When tantalum nitride (11-20) [P-6m2] on zirconia (210) [Pca21] is calculated with r2SCAN+rVV10 (remark: this method failed a lab check: work of separation), the interfacial work of separation is 2.23 J/m².
When amorphous Zn0.6Ba0.4O1 on GaN is calculated with r²SCAN (remark: a learned potential made the glass), the insulator density is 5.11 g/cc and the optical dielectric constant of the insulator is 3.58.
When iron (110) [Im-3m] on silver cobalt oxide (10-10) [P63/mmc] is calculated with r2SCAN+rVV10 (remark: this method failed a lab check: work of separation), the interfacial work of separation is 2.73 J/m².
When dicalcium stannide (001) [Pnma] on top of aluminum nitride (11-20) [P63mc], fit 2 is calculated with r2SCAN+rVV10 with HSE06 band edges, the valence band discontinuity ΔE_v (positive if higher in Ca2Sn) is 3.54 eV and the conduction band discontinuity ΔE_c (positive if higher in Ca2Sn) is -1.72 eV.
We ran r2SCAN+rVV10 with HSE06 band edges on a titanium carbide (100) [Fm-3m] contact to SnF3 (100) [Fm-3m] (remark: this method failed a lab check: a barrier's change between two metals on one substrate) and found that its Φ_Bn is 2.14 eV and its Φ_Bp is 1.83 eV.
We ran r2SCAN+rVV10 on La4Ti3O12 (10-14) [R-3] on silicon (100) [Fd-3m] and found that its interfacial work of separation is 1.65 J/m², its shortest nearest-neighbor distance across the interface is 1.69 Å and its interface dipole (ID) is -2.38 eV.
We ran r2SCAN+rVV10 on nickel (001) on hafnium oxide (100) (polar orthorhombic hafnia type) (remark: this method failed a lab check: a work of adhesion's change between two substrates) and found that its interfacial work of separation is 1.78 J/m², its W_ad (capped at 2γ_metal) is 1.78 J/m² and its angle of contact is 113 deg.
When zinc selenide (110) [F-43m] on bismuth sulfide (100) [Pnma] is calculated with r2SCAN+rVV10, the interfacial work of separation is 0.374 J/m², the shortest nearest-neighbor distance across the interface is 2.49 Å and the interface dipole (ID) is 0.661 eV.
When an indium (101) [I4/mmm] contact to SrCuAs (0001) [P63/mmc] is calculated with r2SCAN+rVV10 with HSE06 band edges (remark: this method failed a lab check: a barrier's change between two metals on one substrate), the Φ_Bn is 0.660 eV and the Φ_Bp is -0.135 eV.
When pentatitanium trisilicide (0001) [P63/mcm] on tungsten carbide (11-20) [P-6m2], fit 2 is calculated with r2SCAN+rVV10, the interfacial work of separation is 4.50 J/m², the shortest nearest-neighbor distance across the interface is 1.90 Å and the contact potential difference Φ(Ti5Si3) − Φ(WC) is -1.79 eV.
When scandium(III) selenide (001) [Fddd] on top of sodium iodide (110) [Fm-3m] is calculated with r2SCAN+rVV10 with HSE06 band edges, the valence band discontinuity ΔE_v (positive if higher in Sc2Se3) is 1.01 eV and the conduction band discontinuity ΔE_c (positive if higher in Sc2Se3) is -2.21 eV.
We ran r2SCAN+rVV10 with HSE06 band edges on Fm-3m KCl(100) on P42/mnm SnO2(100), fit 2 and found that its valence band discontinuity ΔE_v (positive if higher in KCl) is 0.887 eV and its conduction band discontinuity ΔE_c (positive if higher in KCl) is 4.63 eV.
When magnesium germanium nitride (010) [Pna21] on zinc sulfide (110) [F-43m], fit 2 is calculated with r2SCAN+rVV10, the interfacial work of separation is 0.689 J/m², the shortest nearest-neighbor distance across the interface is 2.09 Å and the interface dipole (ID) is -1.16 eV.
We ran an estimate of the branch point (r2SCAN) on CdZnGe2P4 (#82) and found that its charge neutrality level (CNL) measured from the top of the valence band is 0.24 eV.
We ran r2SCAN+rVV10 on P4/nmm WO3(001) on Fd-3m Si(110), fit 2 and found that its interfacial work of separation is 1.12 J/m², its shortest nearest-neighbor distance across the interface is 1.63 Å and its interface dipole (ID) is 1.05 eV.
We ran r2SCAN+rVV10 on xenon (100) [Fm-3m] on scandium fluoride (110) [Pm-3m] and found that its interfacial work of separation is 0.0603 J/m², its shortest nearest-neighbor distance across the interface is 3.37 Å and its interface dipole (ID) is -0.00872 eV.
We ran r2SCAN+rVV10 on cuprous chromite (11-20) [R-3m] on 4H silicon carbide (10-10) and found that its interfacial work of separation is 2.26 J/m², its shortest nearest-neighbor distance across the interface is 1.66 Å and its interface dipole (ID) is -0.930 eV.
We ran r2SCAN+rVV10 with HSE06 band edges on Rb2PtC2 (10-10) [P-3m1] on top of lithium bromide (100) [Fm-3m], fit 2 and found that its valence band discontinuity ΔE_v (positive if higher in Rb2PtC2) is 5.15 eV and its conduction band discontinuity ΔE_c (positive if higher in Rb2PtC2) is 0.505 eV.
When R-3m Bi4Te3(10-14) on Fd-3m Si(100) is calculated with r2SCAN+rVV10, the interfacial work of separation is 1.46 J/m², the shortest nearest-neighbor distance across the interface is 2.53 Å and the interface dipole (ID) is -0.380 eV.
We ran r2SCAN+rVV10 on CuAl (001) [C2/m] on lithium oxide (111) [Fm-3m] and found that its shortest nearest-neighbor distance across the interface is 2.10 Å and its interface dipole (ID) is 2.65 eV.
When Cmc21 Gd3GaO6(110) on P-3m1 BaMg2P2(10-11) is calculated with r2SCAN+rVV10 with HSE06 band edges (remark: 4f levels left out), the valence band discontinuity ΔE_v (positive if higher in Gd3GaO6) is -2.79 eV and the conduction band discontinuity ΔE_c (positive if higher in Gd3GaO6) is 0.779 eV.
We ran r2SCAN+rVV10 on calcium hydride bromide (001) [P4/nmm] on TiPtSn (100) [F-43m] and found that its interfacial work of separation is 0.356 J/m², its shortest nearest-neighbor distance across the interface is 2.80 Å and its interface dipole (ID) is -0.585 eV.
We ran r²SCAN on Ca3Ti on top of a-HfO2 (remark: a learned potential made the glass) and found that its Φ_m of the separated electrode is 2.92 eV.
When K2Pt (111) [Fm-3m] on molybdenum ditelluride (0001) [P63/mmc], fit 2 is calculated with r2SCAN+rVV10, the interfacial work of separation is 0.309 J/m², the shortest nearest-neighbor distance across the interface is 3.37 Å and the interface dipole (ID) is -1.29 eV.